Simulation summary

Compound	Space group	Case	Theory	Remark	Result
Ba2Mg4Sn3Sb	P-4m2	Si substituting for Sb, 1 in 4	r²SCAN	-	lattice parameter along the a axis 4.943 Å; cell length c 11.92 Å; average distance from the dopant site to its 4 nearest neighbors 2.771 Å; ΔV_atom/V_atom -1.194 %
FeCo4Ni	P3m1	-	HSE	doubtful: the run may have ended in a false, metastable or unconverged electronic or spin state	magnetic moment per atom 1.88 μ_B/atom
tetragonal Co3Fe	I4/mmm, tetragonal	-	HSE	-	computed band-gap energy 0.00 eV
orthorhombic InBi3Se6	Cmc21, orthorhombic	(100)-oriented surface, 11.5 Å film	r²SCAN	-	surface formation energy 0.23 J m⁻²
monoclinic MnCaCsCl6	C2, monoclinic	(100)-oriented surface, 10.4 Å film	GGA-PBEsol	-	computed band-gap energy 0.48 eV
trigonal W2NiCoP4	P-3m1, trigonal	(11-20)-oriented surface, 8.2 Å film	GGA-PBEsol	-	workfunction 4.93 eV
orthorhombic Pd3Y4Ge	Pmm2, orthorhombic	neutral Y monovacancy (VY) (next to 4 Ge and 3 Pd), 32-atom cell	HSE	-	density of states N(E) averaged over approximately E_F ± 0.4 eV 0.537 states/eV per atom
tetragonal AlZn7Sr2	P-4m2, tetragonal	-	HSE	-	density of states N(E) averaged over approximately E_F ± 0.4 eV 0.394 states/eV per atom
cubic Ir4YCa	F-43m, cubic	Sr dopant on an Y site (SrY), 1 in 4	r2SCAN+SOC	-	substitution energy E_sub 1.65 eV
CoPt3	I4/mmm	-	MEAM (force field)	-	G_H 73.98 GPa; Young's modulus (Voigt–Reuss–Hill average) 202.5 GPa; C11 315.1 GPa; C12 226.1 GPa; C13 224.8 GPa; C33 325.7 GPa
Zn7S5Se2	Imm2	neutral S vacancy (site 3 of 3), 28-atom cell, from the pure elements	PET-OMat-S (machine-learned potential)	-	formation enthalpy 3.49 eV
TaVRuAl	F-43m	(110) surface, 4.4 Å film	PBEsol+SOC	doubtful: it includes the strain energy of another functional's geometry	surface formation energy 2.50 J m⁻²
monoclinic In4CdSb4Se	Cm, monoclinic	neutral Sb monovacancy (VSb) (site 1 of 4), 30-atom cell, from the pure elements	r²SCAN	doubtful: it includes the strain energy of another functional's geometry	formation enthalpy 2.38 eV
rhombohedral ordered Cd0.5Hg0.5O	R-3m, rhombohedral	(11-20)-oriented surface, 7.0 Å film	TPSS	-	electron affinity χ 4.29 eV
orthorhombic Zn9Ni2Hf3	Immm, orthorhombic	-	r²SCAN	-	lattice parameter along the a axis 4.167 Å; unit-cell parameter b 9.141 Å; cell length c 10.95 Å; density 9.882 g/cm^3; average distance from each atom to its closest neighbor 2.514 Å; shortest interatomic distance 2.444 Å
SrTa2O6	C2/m	(010) surface, 3.9 Å film	HSE	-	electron affinity χ 3.15 eV
tetragonal Li2KSbSe4	I-42m, tetragonal	-	PET-OMAD-S (machine-learned potential)	-	G_H 7.96 GPa; Young's modulus (Voigt–Reuss–Hill average) 21.33 GPa; C11 43.67 GPa; C12 22.90 GPa; C13 15.46 GPa; C33 22.28 GPa
rhombohedral Ni2Fe2Mn	R-3m, rhombohedral	(0001)-oriented surface, 8.0 Å film	HISS	-	maximum local spin moment 4.115 μB
trigonal NiRuSi	P3m1, trigonal	Pt dopant on a Ru site (PtRu) (next to 5 Ni, 3 Ru and 6 Si), 8.33% Pt	optPBE-vdW	-	density of states N(E) averaged over approximately E_F ± 0.4 eV 0.598 states/eV per atom
cubic CuSbSe	P213, cubic	Mn dopant on a Cu site (MnCu), 12.5% Mn	HISS	-	cell spin magnetic moment 2.678 μB; maximum local spin moment 3.704 μB
monoclinic MnNaRb2O4	P21/m, monoclinic	(010)-oriented surface, 8.9 Å film	CHGNet 0.3.0 (machine-learned potential)	-	surface formation energy 0.28 J m⁻²
Ag4CuAl3	P2/m	(110) surface, 7.4 Å film	LDA	-	workfunction 4.68 eV
monoclinic Mo2CrC2	C2/m, monoclinic	-	r²SCAN	-	lattice parameter along the a axis 5.267 Å; unit-cell parameter b 3.040 Å; cell length c 7.148 Å; density 8.019 g/cm^3; average distance from each atom to its closest neighbor 2.092 Å; average distance from Cr to its 6 nearest neighbors 2.118 Å
triclinic KCl3	P-1, triclinic	Te dopant on a Cl site (TeCl) (4-fold site), 1 in 24	r²SCAN	-	cell spin magnetic moment 1 μB; maximum local spin moment 0.401 μB